Simulation summary

At the r2SCAN meta-GGA level, CrVTi2BC3 [#63] shows a maximum local magnetic moment of 0.70 μ_B, a magnetisation μ0M of 0.00 T, an unsigned degree of spin polarisation at EF of 0.00 % and an energetic preference for ferromagnetism over the lowest-lying alternative ordering of -9 meV per magnetic atom.
According to r2SCAN meta-GGA, Sc2BiO [P4/nmm] has an enthalpy of formation of -2.00 eV per atom.
According to r2SCAN meta-GGA, Ac2Si2S7 [#2] has an elastic shear modulus of 23 GPa and a Young's modulus (Y) of 59 GPa.
According to r2SCAN meta-GGA, Zr3ScN4 [#221] (face: (3 1 1)) has an average surface energy of the equilibrium crystal shape of 1.54 J/m^2, a largest {hkl} Wulff area fraction of 100 %, a particle flatness (Wulff model) of 1, an elongation of the Wulff shape of 1, a sphericity Ψ of the equilibrium particle shape of 0.81 and a formation energy E_f of 5 nm NPs of -1.854 eV per atom.
At the r2SCAN meta-GGA level, NbTlO3 (0 0 1) [#1] shows a specific surface energy of 0.66 J/m^2.
According to an optimally tuned hybrid (PBE-based, with a spin-orbit correction), Ba3Sc2O5F2 [I4/mmm] has a calculated smallest vertical gap minus fundamental gap at the optimally tuned hybrid level of 0.20 eV.
At the r2SCAN+rVV10 level, Sn2SbAs (01-12) [#166] (remark: perhaps lowered by a distortion) shows a specific surface energy of 0.50 J/m^2.
According to r2SCAN meta-GGA, AgTiO2F [I4/mcm] has an ε_elec from r2SCAN of 6.40.
At the r2SCAN meta-GGA level, V4ThDy3O12 [#11] shows an enthalpy of formation of -3.33 eV per atom.
At the r2SCAN+rVV10, with faces that a learned potential relaxed and DFT didn't level, Sc3Ge2Te [#59] shows a 5 nm particle formation energy from slabs optimized with a machine learning potential rather than DFT of -0.936 eV per atom.
At the DFT (PBEsol) level, Tl2Zr3C2 (0001) [#194] shows a specific surface energy of 0.65 J/m^2.
According to r2SCAN meta-GGA, AlCoLa (1 0 0) [#12] (no spin) has a work function Φ of 3.13 eV.
According to G0W0@r2SCAN (with r2SCAN's spin-orbit coupling added), HgZn2BeTe4 [P-42m] has a calculated spin-orbit-corrected G0W0 minimum direct gap of 1.72 eV and a calculated difference between the direct and fundamental band gaps (G0W0+SOC) of 0.00 eV.
At the r2SCAN meta-GGA level, Ac3AsS3 (21-31) [#161] (remark: may be polar) shows a specific surface energy of 0.89 J/m^2.
According to r2SCAN meta-GGA, Sn6CuPt3 [#164] (no spin) has a theoretical density of 10.46 g/cc, a cohesive energy of 4.29 eV per atom and a D(EF) of 0.389 per eV per atom.
At the r2SCAN meta-GGA level, SrNaSbO4 [#14] shows a theoretical density of 5.11 g/cc, an E_hull (compound itself excluded from the hull) of 22 meV/atom and a cohesive energy of 4.60 eV per atom.